In-Sn-Bi compound In<sub>10</sub>Sn<sub>4</sub>Bi [I4/m], substitutional silicon impurity at the indium site (8-fold site), sublattice concentration 1/20 / DFT-r2SCAN (remark: doubtful) / substitution energy 1.1 eV
SrGe<sub>2</sub> (strontium germanide) [R-3m], neutral missing strontium atom, germanium-rich, 24 atoms/cell / DFT-PBEsol (remark: doubtful) / defect formation energy 1.3 eV
Mo5S3Se7 [Cm], sheet, 2 layers / rVV10 (remark: doubtful) / ionization energy 5.4 eV
TiCu2Al [Fm-3m], Zr substituting for Ti, 1 in 8 / DFT-PBEsol / substitution energy -0.1 eV
L12 AgCu3 [Pm-3m], (111) surface, 4.3 Å film / DFT-HSE06 / calculated E<sub>g</sub> 0.0 eV
Fe4Zn3, (001) film, about 10 Å thick ({100} on the underlying cubic axes), with In for the outermost Zn / DFT-r2SCAN / work function 4.1 eV
Ta-W compound Ta<sub>3</sub>W [P4/mmm], neutral nitrogen interstitial, 32-atom supercell / DFT-r2SCAN / largest displacement magnitude among host-lattice atoms 0.336 angstrom
HfSnPtS6 [P3m1], Ge substituting for Sn, 1 in 4 / HSE06+D3 / lattice parameter a 3.572 angstrom / unit-cell parameter c 17.32 angstrom / avg. dopant–NN distance (6 neighbors) 2.427 angstrom / relative change in volume per atom -1.368 %
Ca-Rh-Cu compound Ca<sub>3</sub>RhCu [P2<sub>1</sub>/m] / MS-PBEl (remark: doubtful: it includes the strain energy of another functional's geometry) / E<sub>form</sub> -0.1 eV per atom
BaSrIrO4 [Cmcm] / DFT (LDA) (remark: doubtful: it includes the strain energy of another functional's geometry) / mixing enthalpy with respect to I4/mmm Ba<sub>2</sub>IrO<sub>4</sub> and I4/mmm Sr<sub>2</sub>IrO<sub>4</sub> 12.47 meV/atom
InGaBi2 [C2/m] / DFT-PBEsol / bulk modulus K 46 GPa
Pd<sub>2</sub>BiTe<sub>3</sub> (palladium bismuth telluride) [P-3m1], substitutional molybdenum impurity at the bismuth site, sublattice concentration 1/6 / PET-OMAD-S (machine-learned potential) / substitution energy 2.6 eV
CdZn3Te4 [P1], Hg substituting for Cd, 1 in 4 / DFT-r2SCAN / lattice parameter a 4.390 angstrom / lattice parameter b 7.623 angstrom / unit-cell parameter c 7.636 angstrom / avg. dopant–NN distance (4 neighbors) 2.813 angstrom / relative change in volume per atom 0.015 %
CuAlTe2 [I-42d], Ge substituting for Te, 25% Ge / CAM-B3LYP / calculated max. energy gap near E<sub>F</sub> 3.946 eV / calculated HOMO-LUMO energy gap ΔE<sub>HL</sub> 3.946 eV; vs expt.: undoped CuAlTe2 (chalcopyrite, I-42d): band gap 2.06 eV (300 K)
V-Ni-Al compound VNi<sub>2</sub>Al [P4/mmm], (110) surface, 7.5 Å thick / DFT-HSE06 / calculated E<sub>g</sub> 0.0 eV; vs expt.: bulk VNi2Al (Heusler, Fm-3m): band gap 0 eV (a metal, no gap)
MnFe2Co8Ni [Cmm2] / MEAM (force field) / bulk modulus K 198 GPa
Ca-Rh-Ag compound Ca<sub>8</sub>RhAg<sub>2</sub> [C2/m], (110) surface, 10.0 Å thick / DFT-r2SCAN / ⟨d<sub>NN</sub>⟩ 2.950 angstrom / film thickness (nucleus to nucleus) 9.551 angstrom / smallest interatomic separation 2.800 angstrom
Li2SrAsH [Cmcm] / WC / mean atomic volume 17 Å³/atom
purple plague (Al<sub>2</sub>Au) [Fm-3m], substitutional platinum impurity at the aluminum site, sublattice concentration 1/16 / DFT-r2SCAN / electronic density of states near the Fermi level (within about 0.4 eV) 0.329 states/eV per atom
Au<sub>2</sub>RbPSe<sub>4</sub> [I222], (010) surface, 12.0 Å thick / DFT-PBEsol / ionization energy 4.9 eV
Nb-Rh compound NbRh, (001)-cut slab, approx. thickness 11 Å, Ta instead of the outermost Nb / DFT-PBEsol / electronic density of states near the Fermi level (within about 0.2 eV) 0.728 states/eV per atom
β-ZrSi, (100) surface, 5.6 Å thick / DFT-PBEsol / electronic density of states near the Fermi level (within about 0.2 eV) 0.750 states/eV per atom
Zn<sub>2</sub>Ge<sub>3</sub>O<sub>8</sub> [C2/m] / GW (G0W0 from PBE) / calculated min. direct gap 4.358 eV
Pt<sub>3</sub>NbTaS<sub>2</sub>Se<sub>8</sub> [Cm] / rev-vdW-DF2 / E<sub>form</sub> -0.5 eV per atom